Computed values

With r2SCAN, we obtain for monoclinic Co2NiGa3 in P21/m a lead of parallel spins over the best other order of 24 meV per magnetic atom. Calculations on UScSi in P4/nmm with r2SCAN (remark: the magnetic order is undecided) yield a lead of parallel spins over the best other order of -2 meV per magnetic atom. With r2SCAN, we obtain for trigonal UAl2Si2 in P-3m1 a lead of parallel spins over the best other order of 31 meV per magnetic atom. Calculations on monoclinic Ni4Sb in C2/m with r2SCAN (remark: the magnetic order is undecided) yield a lead of parallel spins over the best other order of 0.0 meV per magnetic atom. With r2SCAN, we obtain for tetragonal GdOSe in I4/mmm a lead of parallel spins over the best other order of -4 meV per magnetic atom. With r2SCAN, we obtain for cubic La8Sb7 in Fm-3m a lead of parallel spins over the best other order of 3 meV per magnetic atom. With r2SCAN, we obtain for hexagonal PaIr3B2 in P6/mmm (remark: the magnetic order is undecided) a lead of parallel spins over the best other order of -6 meV per magnetic atom. Calculations on tetragonal ScMg3 in P4/nmm with r2SCAN (remark: the magnetic order is undecided) yield a lead of parallel spins over the best other order of 1 meV per magnetic atom. Calculations on orthorhombic Fe3ZnAlB3 in Cmcm with r2SCAN (remark: the magnetic order is undecided) yield a lead of parallel spins over the best other order of 2 meV per magnetic atom.